[r²SCAN] InIrSc2O8 (Cmmm): lattice parameter along the a axis = 6.635 Å, b-axis lattice constant = 6.752 Å, length of lattice vector c = 6.466 Å
[HSE] TiCa6O8 (Fm-3m): enthalpy of formation = -3.13 eV/atom